DFT results

With DFT-PBEsol, we obtain for randomly placed Zr atoms on W sites in tungsten (Im-3m) (6.0 for every 100 atomic sites of the perfect crystal) a typical Zr–Zr nearest-neighbor distance of 3.26 angstrom, a typical nearest-neighbor distance from Zr to W of 2.75 angstrom and a typical W–W nearest-neighbor distance of 2.69 angstrom.